6H-zinc sulfide was studied in r2SCAN+D3(BJ), where its softest optical mode frequency at q = 0 (negative if unstable) equals 42.82 cm^-1, its mean high-frequency relative permittivity equals 5.423, its isotropically averaged refractive index n(λ → ∞) equals 2.329 and its Δn (ne − no) equals 0.009. As measured, ZnS (phase not stated) has an electronic permittivity of 5.07 (300 K) and a refractive index of 2.368 (single crystal, at 589.3 nm, 300 K). As measured, ZnS (wurtzite, P63mc) has a size of the birefringence of 0.02.

AuSn in P6_3/mmc, no. 194 (fixed PtSn cell) was studied in PBEsol, where its softest optical mode frequency at q = 0 (negative if unstable) equals 77.66 cm^-1.

ordered Si0.5Ge0.5 in Imm2, no. 44 ((100) in-plane biaxial strain of -0.75%) was studied in Tersoff (force field), where its softest optical mode frequency at q = 0 (negative if unstable) equals 153.6 cm^-1.

Within MACE-MPA-0 (machine-learned potential), Hf3NbO8 in P4/mmm, no. 123 is found to have a softest optical mode frequency at q = 0 (negative if unstable) of -185.5 cm^-1.

Au2Pb in Fd-3m, no. 227 ((001) in-plane biaxial strain of -0.8%) was studied in EAM (force field), where its softest optical mode frequency at q = 0 (negative if unstable) equals 45.15 cm^-1.

In6GaSb2As5 in R3m, no. 160 was studied in PET-MAD-S 1.6 (machine-learned potential), where its softest optical mode frequency at q = 0 (negative if unstable) equals 22.99 cm^-1.

An atomically thin sheet of BiSbSeTe2 (+4% in-plane biaxial strain) was studied in PET-MAD-S 1.6 (machine-learned potential), where its softest optical mode frequency at q = 0 (negative if unstable) equals 35.72 cm^-1.

Within PBEsol, Zn3S2Se in I-4m2, no. 119 (-1.5% biaxial (001) strain at constant perpendicular cell length) is found to have a softest optical mode frequency at q = 0 (negative if unstable) of 67.88 cm^-1.